DFT results

formula	symmetry	method	remark	energy of mixing from PuOCl and PuOI in the P4/nmm structure [meV/atom]
Pu4O4I3Cl	I4mm	PBEsol	doubtful: the cell and its end members may not have kept one structure	13.70